Computed values

## Mg2HgS3 (Fdd2)
HSE06 hybrid DFT results
unit cell dimension a: 8.115 Å
cell parameter along the b axis: 24.34 Å
unit-cell parameter c: 11.51 Å
density ρ: 4.037 g/cm³
mean nearest-neighbour distance: 2.467 Å
shortest interatomic distance d_min: 2.446 Å

## MoSSe (Pmma)
HSE06+D3 results
unit cell dimension a: 12.85 Å
cell parameter along the b axis: 3.199 Å
unit-cell parameter c: 5.533 Å
density ρ: 6.047 g/cm³
mean nearest-neighbour distance: 2.420 Å
average spacing between adjacent layers: 6.423 Å

## InAlSb2 (Cm)
r2SCAN meta-GGA results
unit cell dimension a: 6.413 Å
cell parameter along the b axis: 5.640 Å
unit-cell parameter c: 6.416 Å

## TiMoSi4 (C2/m)
r2SCAN meta-GGA results
unit cell dimension a: 13.76 Å
cell parameter along the b axis: 3.495 Å
unit-cell parameter c: 7.066 Å
density ρ: 5.009 g/cm³
mean nearest-neighbour distance: 2.476 Å
lattice angle β of the conventional cell: 90.12 degrees

## Ba2GaBi5 (I4mm), In_{Ga}, 1 out of 4
DFT (PBEsol) results
unit cell dimension a: 7.003 Å
unit-cell parameter c: 10.57 Å
average of the 4 shortest interatomic distances from the doping site: 3.435 Å
change in average atomic volume: 1.316 %

## Sr3Hg2Ge2 (Immm)
DFT (PBEsol) results
unit cell dimension a: 4.686 Å
cell parameter along the b axis: 4.484 Å
unit-cell parameter c: 19.54 Å
density ρ: 6.546 g/cm³
mean nearest-neighbour distance: 2.959 Å
average distance between Ge and its 2 nearest neighbours: 2.669 Å

## barium orthotitanate (Ba2TiO4) (P2_1/c), Rb_{Ba} (6-fold site), 1 out of 8
DFT (PBEsol) results
unit cell dimension a: 6.098 Å
cell parameter along the b axis: 7.670 Å
unit-cell parameter c: 11.84 Å
average of the 6 shortest interatomic distances from the doping site: 2.942 Å
change in average atomic volume: 1.157 %

## Zr6RhAl2 (P-62m)
r2SCAN meta-GGA results
unit cell dimension a: 8.001 Å
unit-cell parameter c: 3.359 Å

## K2HfTaO6 (Fm-3m)
r2SCAN meta-GGA results
unit cell dimension a: 8.141 Å

## Ta4Pt5Zn (P4/mmm)
r2SCAN meta-GGA results
unit cell dimension a: 2.821 Å
unit-cell parameter c: 19.80 Å
density ρ: 18.60 g/cm³
mean nearest-neighbour distance: 2.780 Å
shortest interatomic distance d_min: 2.696 Å

## MgHf2C (P6_3/mmc), Cd_{Mg}, 1 out of 8
r2SCAN meta-GGA results
unit cell dimension a: 3.277 Å
unit-cell parameter c: 15.59 Å
average of the 12 shortest interatomic distances from the doping site: 3.262 Å
change in average atomic volume: -0.557 %

## Ni7Ge (Fm-3m), Al_{Ge}, 1 out of 4
r2SCAN meta-GGA results
unit cell dimension a: 7.019 Å
average of the 12 shortest interatomic distances from the doping site: 2.477 Å
change in average atomic volume: -0.103 %

## V11Ru (Immm)
r2SCAN meta-GGA results
unit cell dimension a: 4.221 Å
cell parameter along the b axis: 5.963 Å
unit-cell parameter c: 12.59 Å
density ρ: 6.934 g/cm³
mean nearest-neighbour distance: 2.550 Å
shortest interatomic distance d_min: 2.540 Å

## InGa3PSb3 (R3m), Ge_{Ga}, 1 out of 12
r2SCAN meta-GGA results
unit cell dimension a: 8.607 Å
unit-cell parameter c: 10.53 Å
average of the 4 shortest interatomic distances from the doping site: 2.651 Å
change in average atomic volume: 0.770 %

## Zr6PdIn (Pm-3)
r2SCAN meta-GGA results
unit cell dimension a: 5.551 Å

## hexagonal tungsten disilicide, Te_{W}, 1 out of 9
r2SCAN meta-GGA results
unit cell dimension a: 4.665 Å
unit-cell parameter c: 6.667 Å
average of the 10 shortest interatomic distances from the doping site: 2.787 Å
change in average atomic volume: 4.651 %

## Ca2LaTaO6 (R-3)
HSE06 hybrid DFT results
unit cell dimension a: 5.915 Å
unit-cell parameter c: 14.28 Å

## NaZnP (P6_3/mmc)
r2SCAN meta-GGA results
unit cell dimension a: 4.006 Å
unit-cell parameter c: 8.582 Å

## Sr4GeS5 (I4)
HSE06 hybrid DFT results
unit cell dimension a: 9.400 Å
unit-cell parameter c: 5.998 Å

## Ru2CoAl3 (Fmmm), Pt_{Al} (next to 2 Co and 6 Ru), 1 out of 12
r2SCAN meta-GGA results
unit cell dimension a: 5.879 Å
cell parameter along the b axis: 5.882 Å
unit-cell parameter c: 17.76 Å
average of the 8 shortest interatomic distances from the doping site: 2.595 Å
change in average atomic volume: 1.060 %

## Ti2Pt9In (P4/mmm)
r2SCAN meta-GGA results
unit cell dimension a: 3.954 Å
unit-cell parameter c: 11.88 Å
density ρ: 17.59 g/cm³
mean nearest-neighbour distance: 2.737 Å
average distance between Ti and its 12 nearest neighbours: 2.768 Å

## ZnGaBi (F-43m)
r2SCAN meta-GGA results
unit cell dimension a: 6.612 Å

## HfTiN2 (P6_3/mmc)
r2SCAN meta-GGA results
unit cell dimension a: 3.094 Å
unit-cell parameter c: 10.31 Å
density ρ: 9.881 g/cm³
mean nearest-neighbour distance: 2.197 Å
shortest interatomic distance d_min: 2.191 Å

## CaPdIn5 (P4/mmm), Sn substituting for In (11-fold site), 1 in 20
r2SCAN meta-GGA results
unit cell dimension a: 4.714 Å
unit-cell parameter c: 7.511 Å
average of the 11 shortest interatomic distances from the doping site: 3.185 Å
change in average atomic volume: 0.233 %